compound, method, remark, result
a-Co0.67B0.17P0.16, r2SCAN meta-GGA, a learned potential made the glass, density 7.735 g/cm³; mean coordination 11.3; mean bond length 2.385 Å; formation energy -0.118 eV/atom
"non-crystalline Mg–Si–Al–Ta–O (20 at.% Mg, 9.6 at.% Si, 5.2 at.% Al, 5.2 at.% Ta and 60 at.% O)", a learned potential, -, density 3.769 g/cm³; number density 81.14 atoms/nm³; mean coordination of the cations 4.72
amorphous Ta70Ti30 oxide, r2SCAN+rVV10, a learned potential made the glass, density 6.697 g/cm³; Young's modulus 94.3 GPa; mean coordination of the cations 5.68; mean bond length 1.956 Å; formation energy -3.09 eV/atom
"non-crystalline In–Hf–O (27.3 at.% In, 10.6 at.% Hf and 62.1 at.% O)", r2SCAN meta-GGA, a learned potential made the glass, static dielectric constant 18.3
non-crystalline GeAsSe (atomic ratio Ge:As:Se = 29:25:46), r2SCAN with HSE06's shift, "a learned potential made the glass; this method failed a lab check: Tauc gap, between like materials", calculated Tauc gap 1.28 eV
"non-crystalline Si–Al–Na–O (26 at.% Si, 6.2 at.% Al, 4.4 at.% Na and 63.4 at.% O)", r2SCAN with HSE06's shift, a learned potential made the glass, calculated Tauc gap 6.74 eV; refractive index at 633 nm 1.491
"non-crystalline Al–Si–Zr–O–N (20 at.% Al, 18 at.% Si, 2 at.% Zr, 40.2 at.% O and 19.8 at.% N)", r2SCAN with HSE06's shift, a learned potential made the glass, calculated Tauc gap 4.43 eV; refractive index at 633 nm 1.779
"non-crystalline Si–B–O (23.3 at.% Si, 12 at.% B and 64.7 at.% O)", r2SCAN with HSE06's shift, a learned potential made the glass, calculated Tauc gap 8.28 eV; refractive index at 633 nm 1.448
"non-crystalline Hf–Te–O (30.7 at.% Hf, 2.7 at.% Te and 66.7 at.% O)", r2SCAN+rVV10, a learned potential made the glass, density 9.141 g/cm³; Young's modulus 133 GPa; mean coordination of the cations 6.34; mean bond length 2.107 Å; formation energy -3.51 eV/atom
"non-crystalline Si–P–O (31.4 at.% Si, 1.7 at.% P and 66.9 at.% O)", r2SCAN+rVV10, a learned potential made the glass, density 2.238 g/cm³; Young's modulus 61.7 GPa; mean coordination of the cations 3.99; mean bond length 1.619 Å; formation energy -2.91 eV/atom
"non-crystalline Al–Li–Ti–O (28.3 at.% Al, 8.5 at.% Li, 5.5 at.% Ti and 57.7 at.% O)", r2SCAN+rVV10, a learned potential made the glass, density 3.077 g/cm³; Young's modulus 136 GPa; mean coordination of the cations 4.58; mean bond length 1.863 Å; formation energy -3.12 eV/atom
non-crystalline AgTeS (atomic ratio Ag:Te:S = 5:78:17), r2SCAN with HSE06's shift, a learned potential made the glass, refractive index at 1550 nm 4.710
"non-crystalline In–Ge–Si–Zr–O (28.1 at.% In, 3.8 at.% Ge, 3.4 at.% Si, 2.7 at.% Zr and 62 at.% O)", r2SCAN+rVV10, a learned potential made the glass, density 6.181 g/cm³; Young's modulus 102 GPa; mean coordination of the cations 5.49; mean bond length 2.096 Å; formation energy -2.04 eV/atom
amorphous Sn13Se87, r2SCAN with HSE06's shift, "a learned potential made the glass; this method failed a lab check: Tauc gap, between like materials", calculated Tauc gap 1.42 eV
non-crystalline SiAsTeSe (atomic ratio Si:As:Te:Se = 11:27:39.1:22.9), HSE06 hybrid DFT, a learned potential made the glass, calculated gap without tail states 1.74 eV
"non-crystalline Al–Si–O–N (19.3 at.% Al, 18.6 at.% Si, 54 at.% O and 8.1 at.% N)", r2SCAN+rVV10, a learned potential made the glass, density 2.767 g/cm³; Young's modulus 122 GPa; mean coordination of the cations 4.17; mean bond length 1.730 Å; formation energy -2.78 eV/atom
amorphous Y67Hf19Zr14 oxide, r2SCAN+rVV10, a learned potential made the glass, density 6.037 g/cm³; Young's modulus 120 GPa; mean coordination of the cations 6.31; mean bond length 2.235 Å; formation energy -3.81 eV/atom
"non-crystalline Sn–Zn–Ga–In–O (17.4 at.% Sn, 10.8 at.% Zn, 7.4 at.% Ga, 3.1 at.% In and 61.3 at.% O)", r2SCAN+rVV10, a learned potential made the glass, density 6.179 g/cm³; Young's modulus 114 GPa; mean coordination of the cations 5.23; mean bond length 2.029 Å; formation energy -1.75 eV/atom
"non-crystalline Al–Ta–La–O (20.8 at.% Al, 12 at.% Ta, 2.5 at.% La and 64.8 at.% O)", r2SCAN+rVV10, a learned potential made the glass, density 5.426 g/cm³; Young's modulus 111 GPa; mean coordination of the cations 5.14; mean bond length 1.937 Å; formation energy -3.18 eV/atom
amorphous H44C29Si27 at 2.104 g/cm³, r2SCAN+rVV10, a learned potential made the glass, Young's modulus 125 GPa; mean bond length 1.878 Å; formation energy -0.0494 eV/atom; pressure 2.3 GPa
"non-crystalline Ta–Hf–O (22.7 at.% Ta, 6.8 at.% Hf and 70.5 at.% O)", r2SCAN+rVV10, a learned potential made the glass, density 7.984 g/cm³; Young's modulus 101 GPa; mean coordination of the cations 5.83; mean bond length 1.999 Å; formation energy -3.17 eV/atom
amorphous Zn50Ga41Hf9 oxide, r2SCAN with HSE06's shift, a learned potential made the glass, refractive index at 633 nm 1.972
non-crystalline GeSe (atomic ratio Ge:Se = 33.5:66.5), r2SCAN+D3, a learned potential made the glass, formation energy -0.174 eV/atom
non-crystalline GeTeSe (atomic ratio Ge:Te:Se = 48:14:38), r2SCAN+rVV10, a learned potential made the glass, density 4.968 g/cm³; Young's modulus 28.0 GPa; mean coordination 2.92; mean bond length 2.552 Å; formation energy -0.0767 eV/atom
"non-crystalline Hf–Nb–Al–O (16.3 at.% Hf, 12.1 at.% Nb, 3.5 at.% Al and 68.1 at.% O)", r2SCAN meta-GGA, a learned potential made the glass, static dielectric constant 19.9
"non-crystalline Si–B–Al–O (14.1 at.% Si, 12.6 at.% B, 10.4 at.% Al and 62.8 at.% O)", r2SCAN meta-GGA, a learned potential made the glass, static dielectric constant 4.29
amorphous Zn57Al32Sn11 oxide, r2SCAN meta-GGA, a learned potential made the glass, static dielectric constant 11.2
"non-crystalline Al–Hf–O (32.6 at.% Al, 6.2 at.% Hf and 61.2 at.% O)", r2SCAN with HSE06's shift, a learned potential made the glass, calculated Tauc gap 6.02 eV; refractive index at 633 nm 1.749
amorphous Zr62Ti38 oxide, r2SCAN with HSE06's shift, a learned potential made the glass, calculated Tauc gap 4.30 eV; refractive index at 633 nm 2.278
amorphous La75Mg25 oxynitride with 13% N, r2SCAN meta-GGA, a learned potential made the glass, static dielectric constant 25.2
amorphous Zn60Ga22Hf18 oxide, r2SCAN meta-GGA, a learned potential made the glass, static dielectric constant 13.9
"non-crystalline Sn–Ga–Ge–O (22.4 at.% Sn, 10.2 at.% Ga, 2.5 at.% Ge and 65 at.% O)", r2SCAN+rVV10, a learned potential made the glass, density 6.163 g/cm³; Young's modulus 125 GPa; mean coordination of the cations 5.47; mean bond length 2.015 Å; formation energy -1.80 eV/atom